Simulation summary

[r2SCAN+rVV10] free-standing (011) slab of polar orthorhombic (Pca21) Hf0.5Zr0.5O2 with 8 cation layers, polar axis c, Hf and Zr in alternate planes, at -3% biaxial strain, with 1 × (OH⁻ added on the positive face and H⁺ added on the negative face) per 35 Å² cell (remark: not checked against measurements): spacing between cation layers 7 and 8 (counted from the polarization's positive face) = 1.669 Å